First-principles data

Compound, Symmetry, Theory, Energy of formation [eV/atom]
Co₃IrPt₈, "C2/m, No. 12", MACE-MPA-0 (machine-learned potential), -0.03
CrB₃, "R3̄m, No. 166", HSE06, 0.00